Calculated properties

* MgInF3 in Pm-3m, #221: r2SCAN+rVV10 volume 13.3 Å³ per atom
* Ga(111)/InAs(110): r2SCAN+rVV10 (remark: this method failed a lab check: work of separation) work of separation 1.13 J/m²